Calculated properties

host Si-O bond close to the interface of an amorphous HfO₂ film on amorphous SiO₂, 1.3 Å into the amorphous SiO2 from interface 1, total charge 0, reaction: among the atoms of Si-O + HCl, a step that breaks Cl-H and forms O-H and Si-Cl | RPBE (remark: one path at one site in one model; a more direct path may be much lower; more than one step, with one saddle converged; not checked against measurements) | energy of the transition state relative to the neutral site alone and HCl in the gas 4.07 eV